According to GGA-PBEsol, the band of the Si-O stretch of OH bonded to Si (mixed with the motion of the slab's own bonds; 4 modes per cell) at the reacting site after the step O-H* + SiMe3(NEt2) → O-SiMe2(NEt2)* + CH4 on amorphous SiO2 with 4.1 OH per nm² (1.5 nm² cell) (remark: not checked against measurements; one small patch, and a learned potential made the glass; the product may have lower forms) has an infrared intensity I_⊥ (per cell, field perpendicular to the surface plane) of 150 km/mol.

According to GGA-PBEsol, the band of the C-C stretch of CH bonded to two C and Co (the lower in wavenumber of 2 such; one mode per cell) at the reacting site after the step CoCp(CO)2 → Co(C5H5)(CO)* + CO* on bare (0001)-oriented Ru (1.0 nm² surface cell) (remark: not checked against measurements; the product may have lower forms) has an infrared intensity I_⊥ (per cell, field perpendicular to the surface plane) of 0.5 km/mol.

At the r2SCAN+rVV10 level, the band of the bend of NH bonded to three Al (the 2nd highest in wavenumber of 4 such; one mode per cell) at the reacting site before the step N-H* + N-Hf(NH2)3* → (N)2Hf(NH2)2* + NH3 (earlier: HfCl4 binds at N-H and loses Cl as HCl, then NH3 replaces the grafted group's Cl with NH2, releasing HCl (three times)) on AlN(10-10) slab with a single H adsorbed on every top-layer N and a single NH2 on every top-layer Al (0.9 nm² surface cell) (remark: not checked against measurements) shows an infrared intensity I_⊥ (per cell, field perpendicular to the surface plane) of 1.4 km/mol.

At the r2SCAN+rVV10 level, the band of the skeletal bend at C bonded to three C and N (mixed with the rock of CH3 bonded to C; the highest in wavenumber of 3 such; one mode per cell) at the reacting site before the step O-SiH2(NHtBu)* + H2O → O-SiH2(OH)* + tBuNH2 (earlier: SiH2(NHtBu)2 binds at O-H and loses NHtBu as tBuNH2) on amorphous InGaZnO4 slab bearing 6.9 OH per square nanometer of surface (1.2 nm² surface cell) (remark: not checked against measurements; one small patch, and a learned potential made the glass) shows an infrared intensity I_⊥ (per cell, field perpendicular to the surface plane) of 0.0 km/mol.

At the GGA-PBEsol level, the band of the antisymmetric N-C stretch of CH3 bonded to N (one mode per cell) at the reacting site after the step SiMe3(NMe2) → SiMe3* + NMe2* on clean GaAs(110) (1.4 nm² surface cell) (remark: not checked against measurements; the product may have lower forms; rough, from few k-points) shows an I_IR per cell (in-plane, x + y) of 190 km/mol.

At the r2SCAN+rVV10 level, the band of the Si-H stretch of SiH bonded to three Si (2 modes per cell) at the reacting site before the step SiH3* → SiH* + H2(g) (at two bonded surface atoms (Si-SiH3 and Si-H)) on otherwise H-covered Si(110) (1.3 nm² cell) (remark: not checked against measurements) shows an infrared intensity I_⊥ (per cell, field perpendicular to the surface plane) of 17 km/mol.

According to rev-vdW-DF2, the band of the antisymmetric B-F stretch of F bonded to B (one mode per cell) at the reacting site before the step F* + BF2* → BF3 (earlier: BF3 dissociates at its bond to F) on bare Ir(111) (1.0 nm² cell) (remark: not checked against measurements) has an infrared intensity I_⊥ (per cell, field perpendicular to the surface plane) of 0.0 km/mol.

According to GGA-PBEsol, the band of the symmetric C-H stretch of CH3 bonded to C (2 modes per cell) at the reacting site after the step O-H* + GaEt3 → O-GaEt2* + C2H6 on hydroxylated m-HfO2(-111) (2.3 terminal OH and 2.3 μ-OH per nm²) (1.3 nm² surface cell) (remark: not checked against measurements; the product may have lower forms; rough, from few k-points) has an I_IR per cell (in-plane, x + y) of 120 km/mol.

At the rev-vdW-DF2 level, the band of the twist of CH2 bonded to two Mo and O (one mode per cell) at the reacting site after the step OMe* → H2C=O* + H* (earlier: OMe is adsorbed alone) on bare (110)-oriented Mo (1.1 nm² surface cell) (remark: not checked against measurements; the product may have lower forms) shows an infrared intensity I_⊥ (per cell, field perpendicular to the surface plane) of 0.1 km/mol.

According to GGA-PBEsol, the band of the antisymmetric Si-C stretch of CH3 bonded to Si (mixed with the rock of CH3 bonded to Si; 2 modes per cell) at the reacting site after the step N-H* + SiMe3Cl → N-SiMe3* + HCl on (0001) surface of β-Si3N4 bearing 6.0 NH2 and 6.0 NH per square nanometer (1.5 nm² surface cell) (remark: not checked against measurements; the product may have lower forms; less sure, as it couples to atoms that were held) has an infrared intensity I_⊥ (per cell, field perpendicular to the surface plane) of 4.7 km/mol.

At the r2SCAN+rVV10 level, the band of the rock of CH2 bonded to C and Si (mixed with the Si-C stretch of CH2 bonded to C and Si; the lower in wavenumber of 2 such; one mode per cell) at the reacting site after the step O-H* + Si(nPr)Cl3 → O-Si(nPr)Cl2* + HCl on hydroxyl-covered (0001) face of alpha-Al2O3 with 15.3 bridged OH groups/nm² (1.4 nm² surface cell) (remark: not checked against measurements; the product may have lower forms) shows an infrared intensity I_⊥ (per cell, field perpendicular to the surface plane) of 22 km/mol.

At the GGA-PBEsol level, the band of the symmetric Sn-F stretch of F bonded to two Sn (6 modes per cell) on fluorinated rutile SnO2(110), with 4.7 terminal F and 4.7 bridging F per nm² (1.3 nm² cell) (remark: not checked against measurements; rough, from few k-points) shows an I_IR per cell (in-plane, x + y) of 0.1 km/mol.